Relaxed structures from a DFT study of Hf on Al's site next to interstitial H in Al2O3 (C2/m); on the Al site with 6 O at a mean 1.93 Å

They can include metastable forms, forms that only their symmetry keeps from distorting, and reference structures, such as a clean host or a free molecule. Many lattices were held, and may come from another functional. Learned potentials proposed many of the starting structures, and made any amorphous part.

A supercell with the defect (75 Al, 1 H, 1 Hf and 114 O atoms, charge +1, net moment 1 μB), relaxed in HSE06:
191
Lattice="1.3533 11.64 -5.4554 -10.4556 5.82 -5.4297 3.1978 7.275 10.8979" pbc="T T T"
Al -8.413 17.433 -9.271
O -8.043 11.63 -7.566
O -8.026 14.543 -7.568
O -8.022 17.452 -7.561
Al -5.223 13.09 -7.057
Al -5.226 16.005 -7.071
O -4.289 11.633 -6.776
O -4.288 14.547 -6.773
Al -2.452 14.507 -6.478
Al -8.344 10.18 -6.431
Al -8.342 13.089 -6.439
Al -8.338 15.999 -6.434
O -6.506 10.18 -5.811
O -0.596 11.607 -5.831
O -6.512 13.091 -5.811
O -6.499 16.003 -5.803
O -6.511 18.917 -5.797
O -8.473 8.717 -5.085
O -2.592 10.167 -5.09
O -8.476 11.644 -5.083
O -2.601 13.061 -5.091
O -8.496 14.56 -5.07
O -2.706 16.004 -5.08
Al -6.649 8.726 -4.455
Al -0.748 10.131 -4.461
Al -6.652 11.631 -4.454
Al -0.726 12.961 -4.492
Al -6.696 14.531 -4.453
Al -6.658 5.818 -4.449
Al -6.695 17.481 -4.445
Al -6.662 20.379 -4.435
O -4.82 8.726 -4.13
O 1.098 10.166 -4.137
O -4.821 11.626 -4.12
O 1.125 13.078 -4.137
O -4.863 14.498 -4.124
O -4.86 17.51 -4.122
Al -4.063 16.003 -3.932
Al -3.886 7.272 -3.847
Al -3.88 10.174 -3.842
Al -3.879 13.071 -3.831
O -6.976 4.363 -3.317
O -6.978 7.275 -3.314
O -1.068 8.702 -3.322
O -6.982 10.181 -3.316
O -1.048 11.561 -3.326
O -6.997 13.083 -3.311
O -1.051 14.255 -3.253
O -6.952 16.004 -3.313
O -6.989 18.926 -3.3
O -6.971 21.829 -3.303
H -2.41 16.005 -2.334
O -3.493 16.005 -2.191
O -3.485 4.362 -2.107
O -3.494 7.293 -2.14
O -3.488 10.188 -2.134
O -3.506 13.101 -2.116
O -3.504 18.913 -2.115
Al -0.669 5.825 -1.609
Al -6.585 7.282 -1.604
Al -0.652 8.732 -1.623
Al -6.575 10.19 -1.608
Al -0.653 11.636 -1.617
Al -6.582 13.095 -1.607
Al -0.654 14.534 -1.552
Al -6.598 16.007 -1.597
Al -0.654 17.483 -1.552
Al -6.575 18.919 -1.6
Al -6.566 21.822 -1.598
O 0.308 16.009 -1.37
O 0.248 4.362 -1.29
O -5.645 5.824 -1.319
O 0.273 7.273 -1.324
O -5.645 8.735 -1.32
O 0.281 10.181 -1.323
O -5.64 11.646 -1.319
O 0.29 13.081 -1.282
O -5.636 14.561 -1.331
O -5.634 17.451 -1.326
O -5.631 20.367 -1.31
Al -3.809 5.857 -1.023
Al -3.808 8.745 -1.001
Al -3.799 11.629 -0.996
Al 2.122 13.088 -0.988
Al -3.79 20.391 -0.994
Al -3.838 14.486 -0.919
Al -3.834 17.53 -0.919
O -1.978 2.84 -0.371
O -1.98 5.887 -0.371
O -1.952 8.762 -0.378
O -1.958 11.659 -0.371
O -1.986 14.559 -0.359
O -1.986 17.456 -0.361
O -7.852 10.192 -0.345
O -7.855 13.111 -0.343
O -3.965 16.007 0.343
O -3.956 7.307 0.363
O -3.947 10.204 0.363
O 1.961 11.641 0.371
O -3.958 13.097 0.386
O 1.963 14.561 0.367
O -3.956 18.918 0.389
O -3.939 21.816 0.368
Al -2.082 7.407 0.961
Al -2.106 10.238 0.993
Al -8.014 11.643 1.019
Al -2.11 13.105 1.015
Al -2.118 16.011 1.01
Al -2.113 18.926 1.014
Hf -2.158 4.365 1.23
O -0.232 7.293 1.318
O -6.175 8.744 1.34
O -0.264 10.211 1.318
O -6.176 11.643 1.336
O -0.273 13.115 1.331
O -6.172 14.551 1.329
O -0.271 16.007 1.296
O -6.176 17.458 1.33
O -0.278 18.903 1.324
O -6.175 20.366 1.337
O -0.133 4.366 1.394
Al 0.756 2.863 1.633
Al 0.756 5.87 1.636
Al -5.234 7.3 1.625
Al 0.675 8.762 1.616
Al -5.235 10.195 1.618
Al 0.666 11.661 1.616
Al -5.251 13.094 1.636
Al 0.676 14.561 1.615
Al -5.246 16.005 1.624
Al 0.672 17.457 1.61
Al -5.253 18.913 1.634
Al -5.225 21.811 1.621
O -2.403 8.809 2.127
O -2.421 11.667 2.138
O -2.433 14.563 2.134
O -2.434 17.459 2.132
O -2.423 20.373 2.134
O -2.406 6.115 2.202
O 1.105 2.895 3.342
O 1.104 5.844 3.344
O 1.079 8.748 3.322
O -4.829 10.19 3.324
O 1.075 11.646 3.321
O -4.833 13.095 3.332
O 1.071 14.552 3.319
O -4.843 16.006 3.326
O 1.065 17.448 3.314
O 1.057 20.345 3.304
Al -2.01 8.739 3.837
Al -2.015 11.644 3.846
Al -2.016 14.548 3.84
Al -2.023 17.453 3.839
O -1.078 10.194 4.137
O -6.977 11.633 4.142
O -1.079 13.097 4.129
O -6.982 14.544 4.143
O -1.082 16.002 4.119
O -1.063 7.297 4.17
Al 0.746 18.891 4.445
Al 0.794 4.37 4.461
Al 0.773 7.294 4.47
Al 0.756 10.195 4.461
Al -5.138 11.641 4.466
Al 0.76 13.097 4.455
Al -5.138 14.545 4.464
Al 0.759 15.997 4.453
O -3.31 8.722 5.085
O 2.589 10.191 5.087
O -3.306 11.635 5.09
O 2.597 13.09 5.082
O -3.303 14.543 5.087
O 2.598 15.993 5.079
O 0.612 5.823 5.824
O 0.611 8.735 5.824
O 0.605 11.64 5.823
O -5.288 13.084 5.826
O 0.607 14.541 5.812
Al 2.438 8.73 6.449
Al -3.461 10.186 6.449
Al 2.434 11.636 6.446
Al 2.441 14.533 6.44
O -1.622 10.182 6.785
O -1.621 13.088 6.785
Al -0.693 8.72 7.053
Al -0.684 11.635 7.072
O 2.136 7.276 7.58
O 2.134 10.184 7.585
O 2.132 13.085 7.583
Al 2.547 7.265 9.28
Al 2.531 10.172 9.29
